DFT results

When Ti_Si near the interface of SiO<sub>2</sub> with the polar (0001) and (000-1) faces of 4H-SiC (within the 4H-SiC layer, 1.3 Å from its C-polar (000-1) face adjoining SiO<sub>2</sub> at interface 2, site bonded to 4 C) is calculated with HSE06 (remark: one site in one model; one charge is only metastable; includes a wider rearrangement of the stack; not converged with the cell's size; its depth differs with its charge), the optical transition level for charge -3 → -2 above E<sub>V</sub> of 4H-SiC is 3.80 eV, the Franck-Condon relaxation energy in charge state -2 after the vertical transition from -3 is 0.55 eV and the configuration-coordinate difference ΔQ between the -2 and -3 charge states is 1.8 amu^½ Å.